Calculated properties

Task: estimate the rev-vdW-DF2 result for boron nitride (BN) (space group #194) (layered hexagonal form, [2-1-10] tension, lateral stresses zero).
Answer: σ_true at 15% tensile strain 85.3 GPa, σ_true at 17.5% tensile strain 93.5 GPa, σ_true at 20% tensile strain 98.6 GPa and σ_true at 22.5% tensile strain 103.3 GPa